amorphous SiO2 with 4.1 Si-CH3 per nm², etch step (*O)3Si(CH3) + HF(g) + H2O(g) → (*O)2SiF(CH3) + *OH + H2O(g) (HF breaking the Si-O back bond, with H2O as the proton's relay), at the Si that starts bonded to O at 1.62, O at 1.64, O at 1.67 and C at 1.85 Å, whose 1.62 Å bond breaks, 1.45 nm² cell by HSE06-D3(BJ)//r2SCAN+rVV10 (remark: not checked against measurements; may include the release of crowding strain; one patch of a glass that a learned potential made; one site of one small amorphous model) -> relative energy of the separated products (separated reactants = 0) -0.07 eV, energy of reaction from infinitely separated reactants to surface-bound products prior to desorption -0.58 eV
cleavage of fluorine from surface-bound Al(C2H5)2F, with Al(C2H5)2 and F both staying adsorbed, on Al3Ta(110) terminated by aluminum by optB88-vdW//rev-vdW-DF2 (remark: this method puts whole depositions too far uphill) -> reaction energy with each species adsorbed separately 0.65 eV